DFT results

Mo (Im3̄m), Al-Ti complex formed by replacing two Mo atoms with one Al and one Ti, 108-site supercell, r = 5.23 Å, lattice-site spacing 5.23 Å, no neighbours of the host in common
functional: DFT-r2SCAN
remark: this method missed its lab check on indium's pairs in Cu and Ag
pair binding energy (positive when binding is favorable): -0.019 eV